Computed values

Formula & Space group & Functional & C_V per unit volume at 298 K (r²SCAN, harmonic) [MJ/(m³·K)] \\
\hline
O4SV5 & No. 194 & derived from harmonic phonons (r2SCAN, with PBEsol+U's Born charges) & 3.14 \\